1. clean Mo(110), surface Mo atom (bonded to H and 10 Mo; 0.1 Å above the adsorbate-free surface's top heavy atom) beside intact adsorbed (3-aminopropyl)triethoxysilane, surface coverage 0.65 nm⁻²: r²SCAN ΔSCF on r²SCAN+rVV10 geometries (remark: its lab check passed, but had no case like this) E_B(Mo 3d5/2) (E_F = 0, calibrated to one experimental line) 227.67 eV, ΔBE(Mo 3d5/2) vs. the substrate peak -0.22 eV, initial-state contribution to the substrate-referenced molybdenum 3d5/2 binding-energy shift -0.11 eV, final-state component of the Mo 3d5/2 CLS (referenced to the substrate line) -0.11 eV